- Sr2Zr2Sb3Cl3 [Amm2]: PET-OMAD-S (machine-learned potential) (remark: without LO-TO splitting) highest zone-center phonon 268 cm-1
- Hf3P2S3 [P-62m, hexagonal]: PET-OMat-S (machine-learned potential) (remark: without LO-TO splitting) highest zone-center phonon 396 cm-1